Computed values

## ScCoTeSe [P3m1]
LDA results
formation enthalpy: -0.8 eV per atom

## HfTiSn2O8 [P3m1]
PBE results
formation enthalpy: -2.2 eV per atom

## HfSn2GeO8 [Pmmm]
r2SCAN results
remark: doubtful: it includes the strain energy of another functional's geometry
formation enthalpy: -2.4 eV per atom

## Sc2F3Br3 [R3]
r2SCAN+D3(BJ)+SOC results
remark: doubtful: it includes the strain energy of another functional's geometry
formation enthalpy: -3.1 eV per atom